Crystal & Space group & Case & Method & Remark & Result \\
\hline
HfZrO4 (HZO) & Cmmm, No. 65 & Pd substituting for Hf (Pd_{Hf}) & DD-RSH-CAM & this charge state isn't settled & nearest-neighbour Pd–O distance, charge state +2 1.95 Å; Δr(Pd) from the lattice site, q = +2 0.19 Å; nearest-neighbour Pd–O distance, charge state +1 1.96 Å; Δr(Pd) from the lattice site, q = +1 0.05 Å \\
rutile GeO2 & P42/mnm & Pd on Ge's site & r2SCAN & - & nearest-neighbour Pd–O distance, charge state 0 1.96 Å; Δr(Pd) from the lattice site, q = 0 0.00 Å; nearest-neighbour Pd–O distance, charge state -1 1.99 Å; Δr(Pd) from the lattice site, q = -1 0.00 Å \\